Ti4Mo (space group I4/m)
functional: r2SCAN meta-GGA
plasma energy: 3.18 eV
rms electron group velocity at EF: 2.17 ×10⁵ m/s
bulk resistivity × electron mean free path: 11.5 ×10⁻¹⁶ Ω m²
minimum plasma frequency: 2.97 eV
maximum Drude plasma frequency: 3.57 eV
ρλ along the most favorable axis: 9.02 ×10⁻¹⁶ Ω m²

GdPS (space group Pnma)
functional: r2SCAN meta-GGA
bulk modulus: 83 GPa

Ag2PuF6 (space group Immm)
functional: r²SCAN+U
m(Pu): 3.57 Bohr magnetons

Ca4Au3In (space group Pmm2)
functional: r2SCAN meta-GGA
electric field gradient Vzz at In: 9.56 ×10²¹ V/m²
asymmetry parameter η of the In EFG tensor: 0.55
magnitude of e²qQ/h at the In site: 178 MHz
highest ν_NQR(In): 29.0 MHz